crystal	space group	system	functional	frequency of the lowest Γ-point optical mode (negative values denote imaginary frequencies) [cm⁻¹]
Sr2NbO4	I4/mmm	+2% uniaxial strain along [110]	hybrid DFT (HSE06)	77.71